First-principles data

With r²SCAN+rVV10, we obtain for IrLa$_6$S$_5$ (space group No. 12) (remark: metallic, and in good metals electrons carry most of the heat) a bulk/shear modulus ratio of 2.21, a longitudinal wave speed c$_L$ of 4.49 km/s, a v$_t$ of 2.39 km/s, an average speed of sound of 2.67 km/s, a Debye temperature T$_D$ of 269 K and a κ$_L$,min of 0.59 W/mK.
Calculations on Al$_4$RuFe$_3$ (space group No. 123) with r²SCAN (remark: metallic, and in good metals electrons carry most of the heat) yield a bulk/shear modulus ratio of 1.65, a longitudinal wave speed c$_L$ of 6.66 km/s, a v$_t$ of 3.86 km/s, an average speed of sound of 4.28 km/s, a Debye temperature T$_D$ of 546 K and a κ$_L$,min of 1.5 W/mK.
With r²SCAN, we obtain for Al$_4$NiSr$_2$Ge$_2$ (space group No. 139) (remark: metallic, and in good metals electrons carry most of the heat) a bulk/shear modulus ratio of 1.24, a longitudinal wave speed c$_L$ of 5.34 km/s, a v$_t$ of 3.33 km/s, an average speed of sound of 3.67 km/s, a Debye temperature T$_D$ of 399 K and a κ$_L$,min of 0.89 W/mK.
Calculations on Ag$_3$Pd$_2$Sr (space group No. 191) with r²SCAN (remark: metallic, and in good metals electrons carry most of the heat) yield a bulk/shear modulus ratio of 2.40, a longitudinal wave speed c$_L$ of 4.03 km/s, a v$_t$ of 2.09 km/s, an average speed of sound of 2.34 km/s, a Debye temperature T$_D$ of 255 K and a κ$_L$,min of 0.62 W/mK.
Calculations on Au4BiSb3 (space group Pm-3m) with r²SCAN (remark: metallic, and in good metals electrons carry most of the heat) yield a bulk/shear modulus ratio of 4.38, a longitudinal wave speed c$_L$ of 3.14 km/s, a v$_t$ of 1.31 km/s, an average speed of sound of 1.49 km/s, a Debye temperature T$_D$ of 154 K and a κ$_L$,min of 0.39 W/mK.
Calculations on Al$_5$Cu$_4$La$_2$ (space group No. 69) with r²SCAN (remark: metallic, and in good metals electrons carry most of the heat) yield a bulk/shear modulus ratio of 1.97, a longitudinal wave speed c$_L$ of 5.02 km/s, a v$_t$ of 2.76 km/s, an average speed of sound of 3.08 km/s, a Debye temperature T$_D$ of 346 K and a κ$_L$,min of 0.84 W/mK.
Calculations on PdCo$_8$ (space group No. 139) with r²SCAN (remark: metallic, and in good metals electrons carry most of the heat) yield a bulk/shear modulus ratio of 2.07, a longitudinal wave speed c$_L$ of 5.91 km/s, a v$_t$ of 3.21 km/s, an average speed of sound of 3.58 km/s, a Debye temperature T$_D$ of 474 K and a κ$_L$,min of 1.4 W/mK.
Calculations on ScMnGa2 (space group Cmcm) with r²SCAN (remark: metallic, and in good metals electrons carry most of the heat) yield a bulk/shear modulus ratio of 1.48, a longitudinal wave speed c$_L$ of 5.39 km/s, a v$_t$ of 3.21 km/s, an average speed of sound of 3.56 km/s, a Debye temperature T$_D$ of 413 K and a κ$_L$,min of 1.0 W/mK.